Formula  Symmetry  Case  Method  Remark  Result  expt.
YSc4GaN6  P2/m  carbon on the nitrogen site (C_N) (site 2 of 4), 1 in 12  revPBE  doubtful: it includes the strain energy of another functional's geometry  substitution energy E_sub 3.3 eV  -
Ga2PSb  P3m1  (11-20)-oriented surface, 8.1 Å film  GGA-PBE  -  VBM depth below vacuum 4.8 eV  -
Mg3ZnSe2S2  P4/mmm  -  PBE+D3  doubtful: the cell and its end members may not have kept one structure  ΔH_mix relative to Mg3ZnS4 (Pm-3m) and Mg3ZnSe4 (Pm-3m) 9.784 meV per atom  -
Na2SeO  P4/mmm  -  LDA (VWN)  doubtful: the average over energy may be far from the value at the Fermi level itself, and can even change the other way  density of states within about 0.4 eV of the Fermi energy 0.541 states/eV per atom  -
Ga5AlN6  P31m  (10-10)-oriented surface, 4.8 Å film  GGA-PBEsol  -  conduction band minimum below the vacuum level 4.2 eV  -
NiAs-type SnCu  P63/mmc  (10-10) surface, 7.1 Å film  DFT-LDA  -  E_vac − EF 4.4 eV  -
YScAlN3  P3m1  (11-20)-oriented surface, 9.5 Å film  DFT-LDA  -  conduction band minimum below the vacuum level 2.6 eV  -
Mo2SSe3  P-3m1  niobium on the molybdenum site (Nb_Mo) (next to 3 S and 3 Se), 1 in 12  PBE+D3(BJ)  doubtful  total spin moment per cell 0.133 μB; maximum local spin moment 0.031 μB  -
TaRe2  I4/mmm  -  GGA-PBEsol  doubtful: the k-mesh, or the interpolation on it, may be too coarse  density of states within about 0.4 eV of the Fermi energy 0.646 states/eV per atom  -
MgZnO2  R-3m  neutral magnesium monovacancy (V_Mg), 32-atom cell  GGA-PBE  doubtful: the moment doesn't fit the electron count, so bands are partly filled on this k-mesh  computed widest band gap in the vicinity of the Fermi level 2.239 eV; computed energy of the lowest unoccupied state relative to the highest occupied state 0.000 eV  Mg0.5Zn0.5O (alloy): band gap = 4.5 eV (film)
bcc Fe  Im-3m  (0 0 1)-oriented surface, 7.1 Å film  PET-OMat-S (machine-learned potential)  -  surface energy γ 2.7 J m⁻²  Fe (δ, Im-3m): mean surface energy = 2.08 J/m² (at the melting point)
rock-salt YbS  -  (0 0 1)-oriented surface, 11.3 Å film  SCAN  doubtful: it includes the strain energy of another functional's geometry  surface energy γ 0.6 J m⁻²  -
Mg5HgSSe5  Cm  -  GGA-PBEsol  doubtful  hole effective mass mh* harmonically averaged over directions 0.844 m₀  -
moganite (SiO2)  C2/c  (001) surface, 10.3 Å film  AM05  doubtful: it includes the strain energy of another functional's geometry  surface energy γ 2.3 J m⁻²  SiO2 (phase not stated): mean surface energy = 0.2577 J/m² (powder, filler surface in air, sum of dispersion and polar components, gravimetric wetting measurement)
RuPtO4  Cmmm  (1 0 0)-oriented surface, 9.7 Å film  GGA-PBE  -  E_vac − EF 6.2 eV  -
GaAl4As5  Imm2  -  GGA-PBE  doubtful: it includes the strain energy of another functional's geometry  E_f -0.4 eV/atom  -
chalcopyrite CuGaSe2  -  (1 1 0)-oriented surface, 6.0 Å film  r²SCAN+D3(BJ)  -  conduction band minimum below the vacuum level 4.6 eV  CuGaSe2 (I-42d): electron affinity = 4 eV
NiBr2  R-3m  free-standing 2D crystal, 1 layer  rVV10  -  conduction band minimum below the vacuum level 5.3 eV  -
SnSi4C3Ge2  R3m  (11-20)-oriented surface, 3.5 Å film  r²SCAN  doubtful: it includes the strain energy of another functional's geometry  surface energy γ 0.7 J m⁻²  -
Ga3Al2As2Sb3  Cm  neutral aluminum monovacancy (V_Al) (next to 3 As and 1 Sb), 30-atom cell, from the pure elements  GGA-PBE  doubtful: it includes the strain energy of another functional's geometry  ΔEf 2.9 eV  -
Rb2OsBr6  Fm-3m  (1 1 1)-oriented surface, 17.9 Å film  WC  -  E_vac − EF 4.8 eV  -
Li7Ag2N3  R-3m  -  GW (G0W0@PBE)  -  computed band gap 0.9 eV  -
InGaN2  R3m  neutral gallium monovacancy (V_Ga), 28-atom cell  r²SCAN  -  average outward relaxation of the first-neighbor shell around the defect 0.318 angstrom; maximum host-atom displacement Δr_max 0.429 angstrom  -
NaCl-type HfC  -  (0 0 1)-oriented surface, 11.4 Å film  GGA-PBE  -  density of states within about 0.2 eV of the Fermi energy 0.142 states/eV per atom  -